Simulation summary

With r²SCAN, we obtain for high-Σ asymmetric grain boundary in fcc Cu (Σ75, 52.2°, planes (3 -4 0)/(2 -11 10)) with interstitial F (site ranked 45 of 62 by stability with a machine-learned interatomic potential (1 = most stable), 1.04 solute atoms/nm²) (remark: not checked against measurements; the solute changed the boundary's structure) a ΔE_seg (reference: solute at its most stable site in bulk Cu, negative = favourable) of -0.37 eV.